Calculated properties

r²SCAN predicts that Sc₂InSe in R3̄m, rhombohedral has an E_f of -1.13 eV per atom.